First-principles data

crystal; space group; case; theory; frequency at which the normalised accumulated lattice thermal conductivity for 100 nm crystallites reaches 50% [1/cm]; frequency at which the normalised accumulated lattice thermal conductivity for 100 nm crystallites reaches 90% [1/cm]
Cd3AsI2Br; Pm, No. 6; at a temperature of 300 K; r²SCAN+rVV10; 23; 103